silicon dioxide [I4₁/amd]
functional: r²SCAN
ΔE (vs. P3221 phase): 211.3 meV/atom